Crystal	Space group	Theory	Result
Sr$_{2}$MnTiO$_{6}$	Fm-3m	r²SCAN+U	nearest neighbours (Mn–O) 1.90 Å; nearest neighbours (Ti–O) 1.95 Å; nearest neighbours (Sr–O) 2.72 Å
Nb$_{3}$Si$_{2}$	P4/mbm	r2SCAN meta-GGA	mean linear thermal expansion (1000 K) 7.4 ppm/K; mean linear thermal expansion (1300 K) 7.5 ppm/K